First-principles data

Al in fcc Cu (at the Σ3 (112)[1-10] STGB), 1.6 solute atoms per nm² by RPBE (remark: the same calculation in r2SCAN missed its lab check) => segregation energy from its most stable site in bulk Cu (negative if bound) (most stable site) -0.05 eV